Calculations on the aqueous conversion of [Ni(C2H4NO2)(OH)(H2O)3] (octahedral, triplet, ligand bound by 1 amine N and 1 carboxyl O) to [Ni(C2H4NO2)(OH)(H2O)4] (octahedral, triplet, ligand bound by 1 amine N) (balanced by liquid water; ligand, in any protonation state: glycinate) with LC-ωPBE-D3(BJ)/SMD//B3LYP-D4 with no outer waters (remark: not checked against measurements) yield a standard free energy change ΔG° at 25 °C of 35.6 kJ mol⁻¹.
Calculations on the aqueous conversion of [TiF(H2O)5]³⁺ (octahedral, singlet) to [TiF(H2O)7]³⁺ (dodecahedral, singlet) (atom balance closed with H2O(liq)) with r2SCAN-D4/SMD//B3LYP-D4 with no outer waters (remark: not checked against measurements) yield a standard free energy change ΔG° at 25 °C of 12.9 kJ mol⁻¹.
With r2SCAN-D4/SMD//B3LYP-D4 with no outer waters, we obtain for the aqueous conversion of [CrO2(O2)(H2O)] (roughly trigonal bipyramidal, singlet, ligand bound by 2 O) to [CrO2(O2)(H2O)2] (trigonal prismatic, singlet, ligand bound by 2 O) (balanced by liquid water; ligand, in any protonation state: peroxide) (remark: not checked against measurements) a standard free energy change ΔG° at 25 °C of 16.6 kJ mol⁻¹.
Calculations on the aqueous conversion of [Co(NH3)(OH)(H2O)4]⁺ (octahedral, quartet) to [Co(NH3)(OH)(H2O)3]⁺ (trigonal bipyramidal, quartet) (balanced by liquid water) with PBE0-D3(BJ)/SMD//B3LYP-D4 with no outer waters (remark: not checked against measurements; a structure keeps a stray imaginary mode) yield a standard free energy change ΔG° at 25 °C of -1.8 kJ mol⁻¹.
Calculations on the aqueous conversion of [Fe(CN)4(H2O)2]⁻ (octahedral, doublet, ligand bound by 4 C) to [Fe(CN)4(H2O)2]⁻ (octahedral, sextet, ligand bound by 4 C) (ligand, in any protonation state: cyanide) with ωB97M-V/SMD//B3LYP-D4 with no outer waters (remark: not checked against measurements) yield a standard free energy change ΔG° at 25 °C of 60.4 kJ mol⁻¹.
Calculations on the aqueous conversion of [Ni(C2H7NO)2(H2O)2]²⁺ (octahedral, triplet, ligand bound by 2 alcohol OH and 2 amine N, protonated at coordinated alcohol O ×2) to [Ni(C2H7NO)2(H2O)3]²⁺ (octahedral, triplet, ligand bound by 2 alcohol OH and 1 amine N, protonated at coordinated alcohol O ×2) (balanced by liquid water; ligand, in any protonation state: ethanolamine) with r2SCAN-D4/SMD//B3LYP-D4 with no outer waters (remark: not checked against measurements) yield a standard free energy change ΔG° at 25 °C of 28.3 kJ mol⁻¹.
Calculations on the aqueous conversion of [ZrF4(H2O)4] (dodecahedral, singlet) to [ZrF4(H2O)2] (octahedral, singlet) (atom balance closed with H2O(liq)) with PBE0-D3(BJ)/SMD//B3LYP-D4 with no outer waters (remark: not checked against measurements) yield a standard free energy change ΔG° at 25 °C of -37.6 kJ mol⁻¹.
With LC-ωPBE-D3(BJ)/SMD//B3LYP-D4 with no outer waters, we obtain for the aqueous conversion of [Sb(C6H4O2)(OH)(H2O)] (seesaw, singlet, ligand bound by 2 phenolic O) to [Sb(C6H4O2)(OH)] (trigonal pyramidal, singlet, ligand bound by 2 phenolic O) (balanced by liquid water; ligand, in any protonation state: catecholate) (remark: not checked against measurements) a standard free energy change ΔG° at 25 °C of -6.7 kJ mol⁻¹.
With ωB97M-V/SMD//B3LYP-D4 with no outer waters, we obtain for the aqueous reaction [HfF(OH)4(H2O)]⁻ (OC-6, S = 0) → [HfF(OH)4]⁻ (TBPY-5, S = 0) (atom balance closed with H2O(liq)) (remark: not checked against measurements) a standard free energy change ΔG° at 25 °C of 9.2 kJ mol⁻¹.
Calculations on the aqueous conversion of [Co(HO2)(H2O)5]²⁺ (octahedral, quintet, ligand bound by 1 O, protonated at O) to [Co(HO2)(H2O)5]²⁺ (octahedral, singlet, ligand bound by 1 O, protonated at O) (ligand, in any protonation state: peroxide) with ωB97M-V/SMD//B3LYP-D4 with no outer waters (remark: not checked against measurements; a ligand is largely a radical, so the oxidation state is only formal) yield a standard free energy change ΔG° at 25 °C of 76.1 kJ mol⁻¹.
Calculations on the aqueous conversion of [Co(C2F3O2)(H2O)5]⁺ (octahedral, quartet, ligand bound by 1 carboxyl O) to [Co(C2F3O2)(H2O)4]⁺ (octahedral, quartet, ligand bound by 2 carboxyl O) (balanced by liquid water; ligand, in any protonation state: trifluoroacetate) with ωB97M-V/SMD//B3LYP-D4 with no outer waters (remark: not checked against measurements) yield a standard free energy change ΔG° at 25 °C of 8.7 kJ mol⁻¹.
Calculations on the aqueous conversion of [Si(C7H4O3)(OH)3]⁻ (trigonal bipyramidal, singlet, ligand bound by 1 carboxyl O and 1 phenolic O) to [SiO(C7H4O3)(OH)]⁻ (tetrahedral, singlet, ligand bound by 1 carboxyl O and 1 phenolic O) (balanced by liquid water; ligand, in any protonation state: salicylate) with PBE0-D3(BJ)/SMD//B3LYP-D4 with no outer waters (remark: not checked against measurements) yield a standard free energy change ΔG° at 25 °C of 23.2 kJ mol⁻¹.